Calculated properties

Zn2Sb2O7 [C2/m, no. 12], uniaxial [001] strain of +1.2% by r2SCAN meta-GGA => atomic volume 14 Å³/atom
copper aluminum selenide CuAl2Se4 [R-3m, no. 166] by r²SCAN+D3(BJ) => density ρ 4.572 g/cm3, average nearest-neighbor distance 2.384 Å, cell length a 3.765 Å, mean Cu-site bond distance (CN = 6) 2.541 Å
palladium gold telluride Pd2AuTe6 [P-31m, no. 162] by vdW-DF (remark: doubtful: it includes the strain energy of another functional's geometry) => formation energy per atom 0.0 eV per atom
Mn-Fe-Pt-Ni compound MnFe2PtNi2 [P4mm, no. 99] by r2SCAN meta-GGA (remark: doubtful) => DOS near EF (about ±0.4 eV) 0.645 states/eV per atom, largest local spin magnetic moment μ_spin 3.894 μ_B
Ba3GeO [Pm-3m, no. 221] by r2SCAN meta-GGA => density ρ 5.373 g/cm3, average nearest-neighbor distance 2.907 Å, cell length a 5.368 Å, mean Ge-site bond distance (CN = 12) 3.796 Å
FeCo3Pd [P1], Cm order by HSE12 => magnetic moment per atom 1.9 μ_B/atom
Se2I [C2/m] by GW (G0W0@r²SCAN) => calculated lowest direct band-gap energy E_dir 1.486 eV
Sb4Te3 [R-3m], -1.5% uniaxial strain along [11-20] by r2SCAN meta-GGA => atomic volume 33 Å³/atom
lutetium aluminum hydride LuAlH6 [R-3m, no. 166], in the NdAlH6 lattice by DFT (PBEsol) => calculated lowest direct band-gap energy E_dir 2.569 eV
Li3NbSeTe3 [R3m, no. 160] by vdW-DF3-opt2 => me* 1.31 m₀
iron nickel selenide FeNiSe4 [P2_1/c, no. 14] by DFT (PBEsol) => magnetic moment per atom 0.0 μ_B/atom
hafnium titanium tin sulfide HfTiSnS6 [R-3, no. 148] by B1WC => calculated lowest direct band-gap energy E_dir 1.669 eV